| Formula | Symmetry | Case | Functional | Remark | Isotropic hyperfine constant a of yttrium-89 [MHz] | Anisotropic ⁸⁹Y hyperfine parameter b (A∥ = a + 2b) [MHz] |
|---|---|---|---|---|---|---|
| cubic Y2O3 | Ia-3, #206 | Al(Y)–N(O) pair, charge 0, spin 1/2, on the Y site with 6 O at a mean 2.28 Å, about C1 symmetry, nucleus: Y with 5 O at 2.23 to 2.34 Å and 1 N at 2.46 Å, 2.46 Å from the atom with the most spin | r²SCAN on HSE06 geometries | the isotropic part lacks core polarization | 7.26 | -0.26 |